First-principles data

DFT (PBEsol) predicts that TaCo6Al5(010) surface in Cmmm, orthorhombic (t_film = 6.1 Å) has a near-Fermi-level density of states (DOS, window half-width ≈ 0.2 eV) of 0.893 states/eV per atom and a highest spin magnetic moment among all atomic sites of 0.000 Bohr magnetons.

hybrid DFT (HSE06) gives Cs3PtO4(100) surface in I4/mmm, tetragonal (t_film = 10.1 Å) (remark: doubtful: the cells may be in different spin or electronic states, so their differences needn't come from the stated change) a near-Fermi-level density of states (DOS, window half-width ≈ 0.2 eV) of 0.603 states/eV per atom.

r2SCAN+SOC gives Ti2Ge(10-10) surface in P-62m, hexagonal (t_film = 17.9 Å) a near-Fermi-level density of states (DOS, window half-width ≈ 0.2 eV) of 0.792 states/eV per atom.

rMGGAC predicts that Au2Bi3 in P63/mmc, hexagonal (remark: doubtful) has a near-Fermi-level density of states (DOS, window half-width ≈ 0.2 eV) of 0.453 states/eV per atom.